Calculated properties

Within LAK, ordered KSn₀.₅Ge₀.₅Cl₃ (#6) is found to have a V/N of 29.8 A^3/atom. Within rev-vdW-DF2, GeBiSb3Te7 (P3m1) (+0.5% biaxial strain in the (0001) plane) is found to have a V/N of 32.2 A^3/atom. Within PBE, Ni₂FeO₄ (#227) (+1% biaxial strain in the (001) plane) (remark: doubtful) is found to have a V/N of 9.5 A^3/atom. Within PBE+U, Sn₈Zn₃Eu (#141) is found to have a V/N of 27.0 A^3/atom.